First-principles data

crystal & case & theory & remark & result \\
\hline
O on N's site with added H near the interface of Al2O3 on GaN(0001) & 6.2 Å into the GaN from interface 2, the N face, (000-1), of GaN against Al2O3 & HISS & one site in one model; the passivant doesn't stay bonded at the defect; the same calculation in HSE06 missed its lab check & +2/0 trap level above the GaN valence band edge 2.68 eV \\
C on the N sublattice near the interface of an Al$_{0.25}$Ga$_{0.75}$N film pseudomorphic to GaN(0001) & 3.6 Å into the Al0.25Ga0.75N from interface 1, the Ga face, (0001), of GaN against Al0.25Ga0.75N & HISS & one site in one model; the same calculation in HSE06 missed its lab check & +1/0 trap level above the GaN valence band edge 0.45 eV; 0/-1 trap level above the GaN valence band edge 1.27 eV \\
Ga vacancy near the interface between Al$_{2}$SiO$_{5}$ and GaN(0001) & 3.5 Å into the GaN from interface 1, the Ga face, (0001), of GaN against Al2SiO5 & hybrid DFT (HSE06) & one site in one model; a metastable level; the defect moves or rebonds away from this site; includes a wider rearrangement of the stack; this method missed its lab check & +2/+1 trap level above the GaN valence band edge 2.30 eV \\
a Ga vacancy near the interface of pseudomorphic Al0.5Ga0.5N on GaN(0001) & 1.0 Å into the GaN from interface 1, the Ga face, (0001), of GaN against Al0.5Ga0.5N, at a site bonded to 4 N & TASK & one site in one model; the same calculation in HSE06 missed its lab check & 0/-1 trap level above the GaN valence band edge 0.85 eV; -1/-2 trap level above the GaN valence band edge 1.31 eV; -2/-3 trap level above the GaN valence band edge 1.73 eV \\
Si₂=S• centre in place of the Si₂=N• dangling bond near the interface of Si$_{3}$N$_{4}$ on the polar faces of GaN & 2.7 Å into the amorphous Si3N4 from interface 1, the Ga face, (0001), of GaN against Si3N4 & hybrid DFT (HSE06) & one site in one model; a metastable level; this method missed its lab check & +2/+1 trap level above the GaN valence band edge 1.49 eV \\
H_i near the HfO$_{2}$/GaN(0001) interface & 4.6 Å into the amorphous HfO2 from interface 2, the N face, (000-1), of GaN against HfO2, bonded to 1 O at charge +1, bonded to 3 Hf at charge -1 & TASK & one site in one model; one charge is only metastable; the H stays a proton, with its electrons on the stack's own atoms; the same calculation in HSE06 missed its lab check & +1/0 trap level above the GaN valence band edge 3.88 eV \\
V_N defect in the interface region of SiO$_{2}$ on GaN(1$\bar{1}$00) & 0.5 Å into the GaN from interface 1 & hybrid DFT (HSE06) & one site in one model; a metastable level; includes a wider rearrangement of the stack; this method missed its lab check & +2/+1 trap level above the GaN valence band edge 1.34 eV \\